Computed values

clean AlN(10-10) surface, ordered monolayer of the phosphonic acid C12H27O3P (R-PO(OH)2 → RPO3H* + H*, R = dodecyl, H* on a surface anion), 3.24 molecules per nm², 1 per cell
functional: BEEF-vdW on rev-vdW-DF2 geometries
remark: this kind of calculation missed its lab check; such changes were mostly too negative; protons moved, so the layer isn't quite the equation's product
change in work function on coating (the step in the vacuum level, with no band bending): 0.82 eV

interstitial H at the (103)[010] symmetric tilt grain boundary in C11b MoSi2, one solute atom per 0.99 nm²
functional: PBEsol
remark: not checked against measurements
segregation energy from an interstitial site in bulk MoSi2 (negative if bound) (most stable site): 0.04 eV

single tungsten adatom on Al(111) whose surface layer is a quarter Pd
functional: r2SCAN+rVV10
remark: this method missed its lab check on metal adatoms; the adatom is metastable, as it's lower once it enters or rearranges the surface; the adatom is partly embedded, or the surface buckles under it; functionals disagree on its spin; the added element's arrangement is assumed
adsorption energy from the free atom (negative if bound): -4.468 eV

In2SeTe bilayer of GaSe-type layers in AbbA CbbC stacking, the lower layer Te-In-In-Se and the upper Se-In-In-Te from the bottom, sites lettered from the bottom, anions in capitals
functional: HSE06 on r2SCAN+rVV10 geometries
remark: not checked against measurements
theoretical band gap: 1.49 eV